First-principles data

At the HSE06 ΔSCF on r²SCAN+rVV10 geometries level, a surface Hf atom (bonded to 3 O and 4 F, and to O of the adsorbate; 2.1 Å below the adsorbate-free surface's top heavy atom) beside intact adsorbed EtCOOH on fluorinated monoclinic HfO2(-111) surface (18.3 F/nm²) (coverage 0.76 per nm²) (remark: its lab check passed, but had no case like this; the surface is metastable, as it has a lower form; a bond of the surface opens; less sure for a transition metal in a compound) shows a XPS chemical shift of Hf 4f7/2 from the substrate component of 1.12 eV.